We ran r2SCAN meta-GGA on monoclinic (P21/c) Hf0.25Zr0.75O2 with Sr on 6.25% of the cation sites and compensating vacancies on 3.12% of the O sites (stress-free, one quasi-random Zr23Hf7Sr2O62 cell) (remark: not checked against measurements) and found that its energy relative to the polar Pca21 phase is -29.0 meV per formula unit. When monoclinic ZrO2 (P21/c) alloyed with Mg and Ta at 3.12% and 6.25% of the metal sites, respectively (fully relaxed, single Zr29Ta2MgO64 SQS) is calculated with DFT-LDA (remark: not checked against measurements), the energy relative to the polar Pca21 phase is -38.4 meV per formula unit.